DFT results

| formula | space group | method | result |
|---|---|---|---|
| BaRaZrSnO6 | F-43m | PBEsol | modulus of rigidity (Hill average) 94.41 GPa; E_Hill 236.0 GPa; maximum zone-centre phonon frequency ω_max of the modelled cell 750.3 cm⁻¹; Ra2ZrSnO6–Ba2ZrSnO6 mixing energy (Fm-3m endmembers as reference) 1.523 meV per atom; isotropic Poisson ratio (VRH) 0.250; vL (polycrystal) 6.082 km/s |
| Ga4Al2P5Sb | P3m1 | PET-OMat-S (machine-learned potential) | modulus of rigidity (Hill average) 40.11 GPa; E_Hill 100.7 GPa; C11 121.4 GPa; C12 45.22 GPa; C13 32.70 GPa; C33 154.1 GPa |
| monoclinic Ag2In2Se3S | Pm | PET-OMat-S (machine-learned potential) | modulus of rigidity (Hill average) 12.11 GPa; E_Hill 32.97 GPa; maximum zone-centre phonon frequency ω_max of the modelled cell 316.8 cm⁻¹; AgInS2–AgInSe2 mixing energy (Pmn21 endmembers as reference) -3.368 meV per atom; isotropic Poisson ratio (VRH) 0.361; vL (polycrystal) 3.261 km/s |
| rhombohedral MgY2HfO6 | R-3 | PET-OMAD-S+D3(BJ) (machine-learned potential) | modulus of rigidity (Hill average) 61.61 GPa; E_Hill 155.4 GPa; C11 320.5 GPa; C12 134.6 GPa; C13 39.93 GPa; C33 102.6 GPa |
| orthorhombic InGaAlSb3 | Pmm2 | PBEsol | modulus of rigidity (Hill average) 26.37 GPa; E_Hill 67.13 GPa; isotropic Poisson ratio (VRH) 0.273; hardness (Vickers, empirical estimate) 3.982 GPa; vL (polycrystal) 4.026 km/s |
| Sn3Ge3Pb2 | R3m | PET-OMAD-S (machine-learned potential) | modulus of rigidity (Hill average) 18.56 GPa; E_Hill 48.53 GPa; C11 70.20 GPa; C12 29.83 GPa; C13 25.61 GPa; C33 75.63 GPa |
| LiLaRhSb | F-43m | PBEsol | modulus of rigidity (Hill average) 43.95 GPa; E_Hill 114.5 GPa; C11 159.6 GPa; C12 65.11 GPa; C44 41.88 GPa |
| monoclinic In2GaP2As | Cm | PET-OMat-S (machine-learned potential) | modulus of rigidity (Hill average) 32.65 GPa; E_Hill 82.59 GPa; isotropic Poisson ratio (VRH) 0.265; hardness (Vickers, empirical estimate) 4.930 GPa; vL (polycrystal) 4.636 km/s; polycrystalline transverse sound velocity 2.623 km/s |
| KYSeS | C2/m | PET-OMat-S (machine-learned potential) | modulus of rigidity (Hill average) 21.50 GPa; E_Hill 54.20 GPa; maximum zone-centre phonon frequency ω_max of the modelled cell 244.9 cm⁻¹; KYS2–KYSe2 mixing energy (P-3m1 endmembers as reference) 6.747 meV per atom; isotropic Poisson ratio (VRH) 0.260; vL (polycrystal) 4.343 km/s |
| rhombohedral BeCd3TeSe3 | R3m | BEEF-vdW | modulus of rigidity (Hill average) 17.91 GPa; E_Hill 47.41 GPa; maximum zone-centre phonon frequency ω_max of the modelled cell 391.5 cm⁻¹; BeCd3Se4–BeCd3Te4 mixing energy (P-43m endmembers as reference) 11.69 meV per atom; isotropic Poisson ratio (VRH) 0.323; vL (polycrystal) 3.623 km/s |
| trigonal Sr3OS2 | P-3m1 | SevenNet-0 (machine-learned potential) | modulus of rigidity (Hill average) 28.71 GPa; E_Hill 74.56 GPa; C11 95.53 GPa; C12 51.17 GPa; C13 41.86 GPa; C33 94.66 GPa |
| tetragonal WPd4 | I4/m | MACE-MPA-0 (machine-learned potential) | modulus of rigidity (Hill average) 84.97 GPa; E_Hill 225.0 GPa; C11 296.3 GPa; C12 148.9 GPa; C13 187.1 GPa; C33 278.3 GPa |
| monoclinic Mg2SnSiO6 | C2/m | PET-OMAD-S (machine-learned potential) | modulus of rigidity (Hill average) 56.08 GPa; E_Hill 151.3 GPa; maximum zone-centre phonon frequency ω_max of the modelled cell 729.5 cm⁻¹; isotropic Poisson ratio (VRH) 0.349; vL (polycrystal) 6.905 km/s; polycrystalline transverse sound velocity 3.325 km/s |
| orthorhombic Sc3Hf2ZrRu6 | Immm | PET-OMat-S (machine-learned potential) | modulus of rigidity (Hill average) 77.59 GPa; E_Hill 201.8 GPa; maximum zone-centre phonon frequency ω_max of the modelled cell 276.4 cm⁻¹; ScZrRu2–ScHfRu2 mixing energy (Fm-3m endmembers as reference) 0.027 meV per atom; isotropic Poisson ratio (VRH) 0.300; vL (polycrystal) 5.268 km/s |
| tetragonal Ag2ZnSiTe4 | I-42m | MACE-MPA-0 (machine-learned potential) | modulus of rigidity (Hill average) 12.25 GPa; E_Hill 33.23 GPa; C11 47.17 GPa; C12 32.43 GPa; C13 33.94 GPa; C33 54.56 GPa |
| rhombohedral Rb3WO3F3 | R3 | CHGNet 0.3.0 (machine-learned potential) | modulus of rigidity (Hill average) 9.03 GPa; E_Hill 24.10 GPa; C11 41.37 GPa; C12 22.10 GPa; C13 19.18 GPa; C33 24.88 GPa |